Simulation summary

formula; symmetry; case; theory; remark; result; expt.
Cu10S13Te4; No. 8; Ni_Cu, at (0, 0, 0), Wyckoff 2a; hybrid DFT (HSE06); -; "(0/+1) charge transition level above the VBM 0.15 eV; (0/+1) charge transition level below the CBM 1.10 eV"; -
HgLiPS4; No. 82; -; DFT (r2SCAN); -; "r.m.s. amplitude of thermal vibration of Li along the c-axis at T = 298 K 0.184 angstrom; Li RMS displacement ⊥ c at 298 K 0.156 angstrom; r.m.s. amplitude of thermal vibration of Hg along the c-axis at T = 298 K 0.184 angstrom; Hg RMS displacement ⊥ c at 298 K 0.168 angstrom; r.m.s. amplitude of thermal vibration of P along the c-axis at T = 298 K 0.112 angstrom; P RMS displacement ⊥ c at 298 K 0.114 angstrom"; -
Ca2Ga6Pt; No. 164; -; DFT (r2SCAN); -; "V_zz(Pt) -8.77 ×10²¹ V/m²; Pt quadrupolar asymmetry parameter η_Q 0.00"; -
Nb2O5 glass; -; Co_Nb, site average; hybrid DFT (HSE06); "this method missed its lab check; a learned potential made the glass"; "vertical trap level above the valence band edge for q = -3 → -2 1.25 eV; vertical CTL (-3 → -2) depth from the CBM 3.06 eV"; -
double perovskite DyNbO6Sr2; -; -; r²SCAN with HSE06 band edges; only lower bounds; "p-type Fermi-level pinning energy relative to the valence band maximum 1.78 eV; n-type doping limit (E_CBM − E_F) 0.01 eV"; -
Cu2GaO4Ru; No. 164; -; DFT (r2SCAN); -; "minimum copper–oxygen bond distance d_min 1.83 angstrom; minimum gallium–oxygen bond distance d_min 1.99 angstrom; minimum ruthenium–oxygen bond distance d_min 2.05 angstrom"; -
Sr2Ni3IrGe4; P-4m2; -; DFT (r2SCAN); -; "Ir NQCC (absolute value) 12.5 MHz; highest Ir NQR frequency 6.23 MHz"; -
Nb5Pt2Ti; No. 115; -; DFT (r2SCAN); -; "V_zz(Pt) -1.78 ×10²¹ V/m²; Pt quadrupolar asymmetry parameter η_Q 0.37"; -
Cl4LiPt; No. 15; -; r²SCAN+rVV10 shifted to the HSE06 gap; -; coefficient of direct absorption for 589 nm light 4.3 per μm; -
Rb2CaH4(001)/PbClF(001); -; -; r²SCAN+rVV10 with HSE06 band edges; this method missed its lab check; CBO (Rb2CaH4 relative to PbClF) 3.31 eV; -
Rb4CmF10; No. 2; -; DFT (r2SCAN); -; site-projected magnetic moment of curium 5.02 μ_B; -
ScPtSb(100)/PbCl2(100); -; -; r²SCAN+rVV10 with HSE06 band edges; this method missed its lab check; CBO (ScPtSb relative to PbCl2) 0.10 eV; -
MnO3Rb2; No. 63; -; r²SCAN + spin-orbit coupling; -; "magneto-crystalline anisotropy energy density K_MCA 0.14 MJ/m³; magnetic anisotropy energy (MAE) 0.089 meV per magnetic atom"; -
MnCu5In2; P4/mmm; -; r²SCAN + spin-orbit coupling; -; "m_L(Mn) with spins along the c direction 0.012 μ_B; μ_orb of Mn (spins ∥ a) 0.009 μ_B"; -
Ba4IrSr; No. 15; -; DFT (r2SCAN); -; "V_zz(Sr) -0.81 ×10²¹ V/m²; Sr quadrupolar asymmetry parameter η_Q 0.48; Sr NQCC (absolute value) 5.98 MHz; highest Sr NQR frequency 0.978 MHz; V_zz(Ir) 7.55 ×10²¹ V/m²; Ir quadrupolar asymmetry parameter η_Q 0.64"; -
CsEuF3; Pm-3m; -; r²SCAN+U; -; "Curie temperature (Tc) 2.1 K; T_MF 2.9 K; paramagnetic Curie temperature θ_p 2.9 K; magnon bandwidth W 0.42 meV; quadratic spin-wave dispersion coefficient 0.86 meV Å²; exchange constant A 0.02 pJ/m"; Curie-Weiss temperature -5 K